{"formula": "2×1-reconstructed Si(100) surface with each dimer atom capped by a single hydrogen atom", "case": "reaction Si-H* + InMe2(dmp) → Si-InMe(dmp)* + CH4 (ligand exchange on a hydrogen-ended surface; dmp = 3-dimethylaminopropyl), A_cell = 1.18 nm²", "xc": "transition-state theory on r²SCAN+rVV10", "remark": "not checked against measurements", "log10 of the rate constant of crossing the barrier in s⁻¹ (from the adsorbed state, 100 °C)": -3.4, "log10 of the rate constant of crossing the barrier in s⁻¹ (from the adsorbed state, 200 °C)": 0.0, "log10 of the rate constant of crossing the barrier in s⁻¹ (from the adsorbed state, 300 °C)": 2.3, "log10 of the rate constant of crossing the barrier in s⁻¹ (from the adsorbed state, 400 °C)": 3.9}
{"formula": "HfZrO4", "sg": "Pc", "case": "Y on Hf's site next to interstitial H, an ordered alloy, in its lowest form at each charge", "xc": "DFT-r2SCAN", "remark": "not checked against measurements", "relaxation volume (charge 0) [Å³]": 8.1, "slope of the formation energy with tensile biaxial strain in the (001) plane (charge 0) [meV/%]": -138, "slope of the formation energy with tensile strain under uniaxial stress along [100] (charge 0) [meV/%]": -41}
{"formula": "α-Al₂O₃", "sg": "R-3c", "case": "F–Ca complex (F_O–Ca_Al), charge +2, spin 1, about C1 symmetry, nucleus: Ca with 1 F at 2.10 Å and 5 O at 2.14 to 2.28 Å, part of the defect, 4.06 Å from the atom with the most spin", "xc": "PBEsol on HSE06 geometries", "net spin on the atom (in its Voronoi cell) [electrons]": 0.027}
{"formula": "Ga vacancy decorated with 2 H atoms near the Al₂O₃/GaN(0001) interface", "case": "at a depth of 3.4 Å in GaN, measured from interface 1 between its Ga face (0001) and Al₂O₃", "xc": "DFT-HSE06", "remark": "one site in one model", "net spin moment (charge state +1) [μB]": 0.00}
{"formula": "monoclinic HfO₂", "sg": "P2₁/c", "case": "Ta–Ba complex (Ta_Hf–Ba_Hf), charge -2, spin 1/2, about C1 symmetry, nucleus: Ta with 7 O at 1.94 to 2.35 Å, part of the defect and with the most spin", "xc": "DFT-HSE06", "remark": "transition-metal guests' couplings missed their lab check; the orbital term is left out, and may be large; the isotropic part lacks core polarization; in a test radical the isotropic part was over 25% off the all-electron value", "axial ¹⁸¹Ta hyperfine coupling b (A∥ = a + 2b) [MHz]": -70.8}
{"formula": "the reaction HCOOH* → HCO* + OH* on Mo(110) precovered with 5.3 I per nm²", "case": "1.12 nm² cell", "xc": "harmonic transition-state theory on optB88-vdW//rev-vdW-DF2", "remark": "the same calculation in rev-vdW-DF2 missed its lab check on clean surfaces' barriers; the layer rearranges into a higher form than its reference, and a lower one may exist", "log10 of the forward rate constant in s⁻¹ (200 °C)": 10.8, "log10 of the forward rate constant in s⁻¹ (300 °C)": 11.3, "log10 of the forward rate constant in s⁻¹ (400 °C)": 11.6, "log10 of the backward rate constant in s⁻¹ (300 °C, per site at unit coverages)": -0.2}
{"formula": "zinc-blende SiGe", "case": "Se replacing Si, an ordered alloy, charge +1, spin 1/2, about Td symmetry, nucleus: Ge with 3 Si at 2.38 to 2.39 Å and 1 Se at 2.60 Å, with the most spin, mean of 4 alike", "xc": "r²SCAN on HSE06 geometries", "remark": "the isotropic part lacks core polarization", "isotropic ⁷³Ge hyperfine coupling a [MHz]": -13.7, "axial ⁷³Ge hyperfine coupling b (A∥ = a + 2b) [MHz]": -6.53}
{"formula": "gas-phase dissociative ionization e⁻ + Hf(NMe2)3(OAc) → Hf(NMe2)2(OAc) + NMe2⁺ (rearranged) + 2 e⁻", "xc": "ωB97M-V//ωB97X-D3(BJ)", "remark": "not checked against measurements", "thermochemical threshold energy at 0 K [eV]": 9.97}